Computed values

Q: What does scalar-relativistic r2SCAN give for an isolated neutral Zn–Sb atom pair (pair energy minus the sum of the isolated-atom energies, lowest state found) (remark: not checked against measurements)?
A: The interaction energy (1.3 Å apart) is 42.54 eV, the interaction energy (1.4 Å apart) is 27.56 eV, the interaction energy (1.5 Å apart) is 17.90 eV, the interaction energy (1.6 Å apart) is 11.56 eV, the interaction energy (1.8 Å apart) is 4.575 eV and the interaction energy (2 Å apart) is 1.550 eV.

Q: What does scalar-relativistic Hartree-Fock give for an isolated neutral Li–Zn atom pair (pair energy minus the sum of the isolated-atom energies, lowest state found) (remark: not checked against measurements)?
A: The interaction energy (0.7 Å apart) is 73.55 eV, the interaction energy (0.8 Å apart) is 45.75 eV, the interaction energy (0.9 Å apart) is 29.55 eV, the interaction energy (1 Å apart) is 20.03 eV, the interaction energy (1.1 Å apart) is 14.20 eV and the interaction energy (1.2 Å apart) is 10.42 eV.

Task: estimate the scalar-relativistic ωB97M-V result for an isolated neutral Zr–Rh atom pair (pair energy minus the sum of the isolated-atom energies, lowest state found) (remark: not checked against measurements).
Answer: interaction energy (0.7 Å apart) 879.8 eV, interaction energy (0.8 Å apart) 523.4 eV, interaction energy (0.9 Å apart) 307.3 eV, interaction energy (1 Å apart) 181.5 eV, interaction energy (1.1 Å apart) 107.8 eV and interaction energy (1.2 Å apart) 63.71 eV

Task: estimate the scalar-relativistic LDA result for an isolated neutral B–Te atom pair (pair energy minus the sum of the isolated-atom energies, lowest state found) (remark: not checked against measurements).
Answer: interaction energy (1 Å apart) 50.58 eV, interaction energy (1.1 Å apart) 31.92 eV, interaction energy (1.2 Å apart) 18.99 eV, interaction energy (1.3 Å apart) 10.03 eV, interaction energy (1.4 Å apart) 3.966 eV and interaction energy (1.5 Å apart) -0.017 eV

Task: estimate the scalar-relativistic PBE0 result for an isolated neutral He–O atom pair (pair energy minus the sum of the isolated-atom energies, lowest state found) (remark: not checked against measurements).
Answer: interaction energy (0.05 Å apart) 3431.7 eV, interaction energy (0.07 Å apart) 2214.9 eV, interaction energy (0.1 Å apart) 1351.0 eV, interaction energy (0.125 Å apart) 970.0 eV, interaction energy (0.15 Å apart) 726.1 eV and interaction energy (0.2 Å apart) 435.8 eV

Q: What does scalar-relativistic Hartree-Fock give for an isolated neutral Pd–Pt atom pair (pair energy minus the sum of the isolated-atom energies, lowest state found) (remark: not checked against measurements)?
A: The interaction energy (0.4 Å apart) is 8030.2 eV, the interaction energy (0.45 Å apart) is 5567.7 eV, the interaction energy (0.5 Å apart) is 3969.5 eV, the interaction energy (0.6 Å apart) is 2172.7 eV, the interaction energy (0.7 Å apart) is 1248.8 eV and the interaction energy (0.8 Å apart) is 727.6 eV.

Task: estimate the scalar-relativistic Hartree-Fock result for an isolated neutral Mg–Ar atom pair (pair energy minus the sum of the isolated-atom energies, lowest state found) (remark: not checked against measurements).
Answer: interaction energy (0.4 Å apart) 1061.7 eV, interaction energy (0.45 Å apart) 789.8 eV, interaction energy (0.5 Å apart) 583.3 eV, interaction energy (0.6 Å apart) 335.2 eV, interaction energy (0.7 Å apart) 207.5 eV and interaction energy (0.8 Å apart) 137.5 eV

Q: What does scalar-relativistic PBE0 give for an isolated neutral Tc–Ru atom pair (pair energy minus the sum of the isolated-atom energies, lowest state found) (remark: not checked against measurements)?
A: The interaction energy (1.3 Å apart) is 34.95 eV, the interaction energy (1.4 Å apart) is 18.53 eV, the interaction energy (1.5 Å apart) is 8.654 eV, the interaction energy (1.6 Å apart) is 2.994 eV, the interaction energy (1.8 Å apart) is -1.509 eV and the interaction energy (2 Å apart) is -1.982 eV.

Task: estimate the scalar-relativistic Hartree-Fock result for an isolated neutral H–C atom pair (pair energy minus the sum of the isolated-atom energies, lowest state found) (remark: not checked against measurements).
Answer: interaction energy (0.25 Å apart) 129.7 eV, interaction energy (0.3 Å apart) 90.46 eV, interaction energy (0.35 Å apart) 63.83 eV, interaction energy (0.4 Å apart) 45.13 eV, interaction energy (0.45 Å apart) 31.76 eV and interaction energy (0.5 Å apart) 22.07 eV

Q: What does scalar-relativistic ωB97M-V give for an isolated pair of neutral P and Fe atoms (lowest electronic state found, relative to the separate atoms) (remark: not checked against measurements)?
A: The interaction energy (1.8 Å apart) is -0.877 eV and the interaction energy (2 Å apart) is -1.602 eV.

Q: What does scalar-relativistic MP2 give for an isolated neutral B–Nb atom pair (pair energy minus the sum of the isolated-atom energies, lowest state found) (remark: not checked against measurements)?
A: The interaction energy (0.125 Å apart) is 9542.6 eV, the interaction energy (0.15 Å apart) is 6889.8 eV, the interaction energy (0.2 Å apart) is 4021.4 eV, the interaction energy (0.25 Å apart) is 2612.4 eV, the interaction energy (0.3 Å apart) is 1767.6 eV and the interaction energy (0.35 Å apart) is 1215.6 eV.

Q: What does scalar-relativistic PBE0 give for an isolated neutral Ni–I atom pair (pair energy minus the sum of the isolated-atom energies, lowest state found) (remark: not checked against measurements)?
A: The interaction energy (0.3 Å apart) is 9096.3 eV, the interaction energy (0.35 Å apart) is 6113.4 eV, the interaction energy (0.4 Å apart) is 4289.9 eV, the interaction energy (0.45 Å apart) is 3058.6 eV, the interaction energy (0.5 Å apart) is 2177.3 eV and the interaction energy (0.6 Å apart) is 1173.9 eV.

Task: estimate the scalar-relativistic CCSD(T) result for an isolated pair of neutral Ge and I atoms (lowest electronic state found, relative to the separate atoms) (remark: not checked against measurements).
Answer: interaction energy (0.8 Å apart) 501.3 eV, interaction energy (0.9 Å apart) 306.6 eV, interaction energy (1 Å apart) 192.1 eV, interaction energy (1.1 Å apart) 124.1 eV, interaction energy (1.2 Å apart) 82.01 eV and interaction energy (1.3 Å apart) 54.78 eV

Task: estimate the scalar-relativistic ωB97M-V result for an isolated neutral Fe–Cd atom pair (pair energy minus the sum of the isolated-atom energies, lowest state found) (remark: not checked against measurements).
Answer: interaction energy (1.3 Å apart) 42.48 eV, interaction energy (1.4 Å apart) 28.75 eV, interaction energy (1.5 Å apart) 19.24 eV, interaction energy (1.6 Å apart) 12.94 eV, interaction energy (1.8 Å apart) 5.813 eV and interaction energy (2 Å apart) 2.586 eV

Q: What does scalar-relativistic CCSD(T) give for an isolated neutral Be–Os atom pair (pair energy minus the sum of the isolated-atom energies, lowest state found) (remark: not checked against measurements; lacks spin-orbit coupling, which matters here; less sure, as one determinant describes the pair poorly)?
A: The interaction energy (1.8 Å apart) is -1.098 eV.

Q: What does scalar-relativistic CCSD(T) give for an isolated neutral Mn–Mo atom pair (pair energy minus the sum of the isolated-atom energies, lowest state found) (remark: not checked against measurements)?
A: The interaction energy (0.7 Å apart) is 527.6 eV, the interaction energy (0.8 Å apart) is 290.6 eV, the interaction energy (0.9 Å apart) is 165.0 eV, the interaction energy (1 Å apart) is 95.69 eV, the interaction energy (1.1 Å apart) is 55.62 eV and the interaction energy (1.2 Å apart) is 31.71 eV.